Simulation summary

When a surface Zr atom (bonded to 6 O, and to I of the adsorbate; 1.8 Å below the adsorbate-free surface's top heavy atom; one of 2 alike) beside reacted SiH2I2 (split into SiH2 (on O and Zr), I (on Zr) and I (with no bond to the surface)) on hydroxylated monoclinic ZrO$_2$(-111) surface (4.5 bridging OH/nm²) (surface coverage 0.75 nm⁻²) is calculated with HSE06 ΔSCF on r2SCAN+rVV10 geometries (remark: its lab check passed, but had no case like this; its calibration, in a metal, may not carry over; other products may be lower; less sure for a transition metal in a compound), the zirconium 3d5/2 ionisation energy referred to the adsorbate-free surface's vacuum level after calibration against a single measured line is 186.31 eV.